When Rb3ClBr2 (space group P-3m1) is calculated with MACE-MPA-0+D3(BJ) (machine-learned potential), the arithmetic mean of the Voigt and Reuss shear moduli is 6.66 GPa, the Hill Young's modulus E_H is 17.29 GPa, the elastic stiffness coefficient c11 is 22.60 GPa, the elastic stiffness coefficient c12 is 7.66 GPa, the elastic stiffness coefficient c13 is 11.89 GPa and the elastic stiffness coefficient c33 is 20.74 GPa.
When Pt4Ag3 (space group R3) is calculated with EAM (force field), the arithmetic mean of the Voigt and Reuss shear moduli is 59.82 GPa, the Hill Young's modulus E_H is 164.7 GPa, the elastic stiffness coefficient c11 is 319.5 GPa, the elastic stiffness coefficient c12 is 186.5 GPa, the elastic stiffness coefficient c13 is 168.7 GPa and the elastic stiffness coefficient c33 is 317.2 GPa.
When KHSe (space group P21/m) (on the lattice of RbHSe) is calculated with r2SCAN, the arithmetic mean of the Voigt and Reuss shear moduli is 4.43 GPa, the Hill Young's modulus E_H is 10.97 GPa, the Poisson's ratio (Hill) is 0.237, the polycrystalline longitudinal sound velocity is 2.396 km s⁻¹ and the S-wave velocity of the polycrystalline material is 1.406 km s⁻¹.
When Mn5P3 (space group I4/mcm) is calculated with MACE-MPA-0 (machine-learned potential), the arithmetic mean of the Voigt and Reuss shear moduli is 61.30 GPa, the Hill Young's modulus E_H is 159.1 GPa, the elastic stiffness coefficient c11 is 212.4 GPa, the elastic stiffness coefficient c12 is 85.46 GPa, the elastic stiffness coefficient c13 is 113.2 GPa and the elastic stiffness coefficient c33 is 143.0 GPa.
We ran MACE-MPA-0 (machine-learned potential) on Ca2YS3 (space group P-3m1) and found that its arithmetic mean of the Voigt and Reuss shear moduli is 45.02 GPa, its Hill Young's modulus E_H is 110.0 GPa, its elastic stiffness coefficient c11 is 123.4 GPa, its elastic stiffness coefficient c12 is 32.72 GPa, its elastic stiffness coefficient c13 is 42.63 GPa and its elastic stiffness coefficient c33 is 111.1 GPa.
We ran PET-OMat-S (machine-learned potential) on Ti2Al3Pt3 (space group R-3m) and found that its arithmetic mean of the Voigt and Reuss shear moduli is 74.38 GPa, its Hill Young's modulus E_H is 191.8 GPa, its elastic stiffness coefficient c11 is 276.2 GPa, its elastic stiffness coefficient c12 is 96.61 GPa, its elastic stiffness coefficient c13 is 95.54 GPa and its elastic stiffness coefficient c33 is 242.1 GPa.
Experiment gives Sn (body-centred tetragonal, I41/amd) a shear modulus of 19 GPa. Experiment gives Sn (tetragonal (white tin), I41/amd) a Young's modulus of 53 GPa. When Sn (space group P43212) is calculated with r2SCAN, the arithmetic mean of the Voigt and Reuss shear moduli is 26.85 GPa, the Hill Young's modulus E_H is 64.90 GPa, the elastic stiffness coefficient c11 is 92.62 GPa, the elastic stiffness coefficient c12 is 15.26 GPa and the elastic stiffness coefficient c13 is 19.12 GPa.
When Sr2In6Ga (space group P-3m1) (using the Sr2In6Sn cell parameters) is calculated with MACE-MPA-0 (machine-learned potential), the arithmetic mean of the Voigt and Reuss shear moduli is 8.87 GPa, the Hill Young's modulus E_H is 23.53 GPa, the elastic stiffness coefficient c11 is 33.57 GPa, the elastic stiffness coefficient c12 is 16.05 GPa, the elastic stiffness coefficient c13 is 17.06 GPa and the elastic stiffness coefficient c33 is 36.58 GPa.
When CuCo5 (space group C2/m) is calculated with SevenNet-l3i5 (machine-learned potential), the arithmetic mean of the Voigt and Reuss shear moduli is 70.55 GPa, the Hill Young's modulus E_H is 186.9 GPa, the Poisson's ratio (Hill) is 0.325, the polycrystalline longitudinal sound velocity is 5.484 km s⁻¹, the S-wave velocity of the polycrystalline material is 2.795 km s⁻¹ and the θ_D^el is 419.5 K.
When CaLaAu2Pb2 (space group P-3m1) is calculated with MACE-MPA-0 (machine-learned potential), the arithmetic mean of the Voigt and Reuss shear moduli is 23.61 GPa, the Hill Young's modulus E_H is 61.30 GPa, the elastic stiffness coefficient c11 is 103.7 GPa, the elastic stiffness coefficient c12 is 52.53 GPa, the elastic stiffness coefficient c13 is 30.15 GPa and the elastic stiffness coefficient c33 is 55.69 GPa.
We ran PET-MAD-S 1.6 (machine-learned potential) on ScPd5Sb (space group P4/mmm) and found that its arithmetic mean of the Voigt and Reuss shear moduli is 47.53 GPa, its Hill Young's modulus E_H is 126.8 GPa, its elastic stiffness coefficient c11 is 168.0 GPa, its elastic stiffness coefficient c12 is 104.0 GPa, its elastic stiffness coefficient c13 is 107.8 GPa and its elastic stiffness coefficient c33 is 169.6 GPa.
We ran Stillinger-Weber (force field) on ordered Zn0.25Hg0.75S0.25Te0.75 (space group Pmm2) and found that its arithmetic mean of the Voigt and Reuss shear moduli is 16.52 GPa, its Hill Young's modulus E_H is 44.66 GPa, its Poisson's ratio (Hill) is 0.352, its polycrystalline longitudinal sound velocity is 3.095 km s⁻¹, its S-wave velocity of the polycrystalline material is 1.479 km s⁻¹ and its θ_D^el is 159.8 K.
We ran MACE-MPA-0 (machine-learned potential) on TiV2Mo (space group Immm) (on the lattice of TiV2Cr) and found that its arithmetic mean of the Voigt and Reuss shear moduli is 39.99 GPa, its Hill Young's modulus E_H is 113.8 GPa, its Poisson's ratio (Hill) is 0.423, its polycrystalline longitudinal sound velocity is 6.348 km s⁻¹, its S-wave velocity of the polycrystalline material is 2.317 km s⁻¹ and its θ_D^el is 327.4 K.
We ran SevenNet-l3i5 (machine-learned potential) on aluminum niobate (AlNbO4) (space group P21212) and found that its arithmetic mean of the Voigt and Reuss shear moduli is 88.99 GPa, its Hill Young's modulus E_H is 231.7 GPa, its Poisson's ratio (Hill) is 0.302, its polycrystalline longitudinal sound velocity is 8.066 km s⁻¹, its S-wave velocity of the polycrystalline material is 4.296 km s⁻¹ and its θ_D^el is 651.5 K.
When CrMoN2 (space group Cm) is calculated with MACE-MPA-0 (machine-learned potential), the arithmetic mean of the Voigt and Reuss shear moduli is 124.4 GPa, the Hill Young's modulus E_H is 330.3 GPa, the highest zone-center phonon frequency of the computed cell is 553.6 cm-1, the Poisson's ratio (Hill) is 0.328, the polycrystalline longitudinal sound velocity is 7.894 km s⁻¹ and the S-wave velocity of the polycrystalline material is 3.998 km s⁻¹.
We ran SevenNet-0 (machine-learned potential) on LiCa2AgP2 (space group P-6m2) and found that its arithmetic mean of the Voigt and Reuss shear moduli is 24.46 GPa, its Hill Young's modulus E_H is 64.51 GPa, its elastic stiffness coefficient c11 is 111.9 GPa, its elastic stiffness coefficient c12 is 62.31 GPa, its elastic stiffness coefficient c13 is 36.71 GPa and its elastic stiffness coefficient c33 is 68.21 GPa.